{"compound": "Co", "space_group": "Fm-3m", "system": "(001) surface, 8.7 Å film", "method": "DFT (LDA)", "remark": "doubtful: it includes the strain energy of another functional's geometry", "surface energy [J/m²]": 3.23, "experiment": "Co (Fm-3m): mean surface energy = 1.95 J/m² (solid-vapour, near melting point)"}
{"compound": "Pt2GeSi", "space_group": "Pmn21", "system": "(100) surface, 5.4 Å film", "method": "PET-OMat-S (machine-learned potential)", "surface energy [J/m²]": 1.18}
{"compound": "Ga3PAs2", "space_group": "P3m1, trigonal", "system": "(11-20) facet, 7.9-Å-thick slab", "method": "r2SCAN+D3(BJ)", "remark": "doubtful: it includes the strain energy of another functional's geometry", "surface energy [J/m²]": 0.90}
{"compound": "SnIn", "space_group": "Cmme, orthorhombic", "system": "(010) facet, 4.6-Å-thick slab", "method": "DFT-r2SCAN", "surface energy [J/m²]": 0.42}
{"compound": "Cu2Pt", "space_group": "I4/mmm, tetragonal", "system": "(100) facet, 4.1-Å-thick slab", "method": "DFT-r2SCAN", "remark": "doubtful: the cell's symmetry or starting geometry may have kept it from a lower structure", "surface energy [J/m²]": 1.99}
{"compound": "MoTiN2", "space_group": "P-3m1, trigonal", "system": "(10-10) facet, 5.0-Å-thick slab", "method": "vdW-DF-cx", "remark": "doubtful: it includes the strain energy of another functional's geometry", "surface energy [J/m²]": 2.44}
{"compound": "Ni", "space_group": "Fm-3m", "system": "(111) surface, 12.2 Å film", "method": "DFT-PBE", "surface energy [J/m²]": 1.93, "experiment": "Ni (Fm-3m): mean surface energy = 1.86 J/m²"}
{"compound": "Cu6Ni", "space_group": "C2/m, monoclinic", "system": "(100) facet, 12.4-Å-thick slab", "method": "MACE-MPA-0 (machine-learned potential)", "surface energy [J/m²]": 1.48}
{"compound": "scotlandite (PbSO3)", "system": "(010) facet, 8.0-Å-thick slab", "method": "MS2", "remark": "doubtful: it includes the strain energy of another functional's geometry", "surface energy [J/m²]": 0.43}
{"compound": "IrSi", "space_group": "P213, cubic", "system": "(001) facet, 9.5-Å-thick slab", "method": "r2SCAN+rVV10", "remark": "doubtful: it includes the strain energy of another functional's geometry", "surface energy [J/m²]": 1.73}
{"compound": "Sn2PbBaS4", "space_group": "C2/m, monoclinic", "system": "(010) facet, 6.3-Å-thick slab", "method": "PET-OMat-S (machine-learned potential)", "surface energy [J/m²]": 0.44}
{"compound": "β-SnF2", "space_group": "P212121, orthorhombic", "system": "(001) facet, 12.4-Å-thick slab", "method": "DFT-PBEsol", "surface energy [J/m²]": 0.11}
{"compound": "Al5Ni2", "space_group": "C2/m, monoclinic", "system": "(100) facet, 8.9-Å-thick slab", "method": "EAM (force field)", "surface energy [J/m²]": 1.42}
{"compound": "Al2NiRu", "space_group": "P4/mmm, tetragonal", "system": "(110) facet, 10.5-Å-thick slab", "method": "PET-OMat-S (machine-learned potential)", "surface energy [J/m²]": 1.88}
{"compound": "Si5C", "space_group": "Imm2", "system": "(100) surface, 3.5 Å film", "method": "PET-OMat-S (machine-learned potential)", "surface energy [J/m²]": 1.04}
{"compound": "CuAgLa2Si2", "space_group": "P-6m2, hexagonal", "system": "(11-20) facet, 8.5-Å-thick slab", "method": "PBE+D3", "remark": "doubtful: it includes the strain energy of another functional's geometry", "surface energy [J/m²]": 1.48}
{"compound": "TlI", "space_group": "Fm-3m, cubic", "system": "(001) facet, 10.7-Å-thick slab", "method": "DFT-PBE", "surface energy [J/m²]": 0.07}
{"compound": "CdP4", "space_group": "P21/c", "system": "(010) surface, 10.2 Å film", "method": "DFT-PBEsol", "remark": "doubtful: the cells may differ in a second way, such as a distortion that only some of them made, so their differences needn't come from the stated change", "surface energy [J/m²]": 0.82}
{"compound": "NbN", "space_group": "I41md, tetragonal", "system": "(110) facet, 4.1-Å-thick slab", "method": "DFT-PBE", "surface energy [J/m²]": 2.59}
{"compound": "HfSiSe", "space_group": "P4/nmm", "system": "(100) surface, 5.3 Å film", "method": "DFT-r2SCAN", "remark": "doubtful: it includes the strain energy of another functional's geometry", "surface energy [J/m²]": 1.99}
{"compound": "PbPd2Y2", "space_group": "P4/mbm, tetragonal", "system": "(100) facet, 7.7-Å-thick slab", "method": "vdW-DF-cx", "surface energy [J/m²]": 1.52}
{"compound": "ordered Hf0.5Zr0.5N", "space_group": "P-6m2, hexagonal", "system": "(11-20) facet, 4.7-Å-thick slab", "method": "DFT-PBEsol", "surface energy [J/m²]": 2.80}
{"compound": "CsSi", "space_group": "Cmcm, orthorhombic", "system": "(001) facet, 11.7-Å-thick slab", "method": "SevenNet-0 (machine-learned potential)", "surface energy [J/m²]": 0.33}
{"compound": "epsilon-SnCu3", "space_group": "Pmmn, orthorhombic", "system": "(100) facet, 4.3-Å-thick slab", "method": "DFT-PBE", "remark": "doubtful: it includes the strain energy of another functional's geometry", "surface energy [J/m²]": 0.68}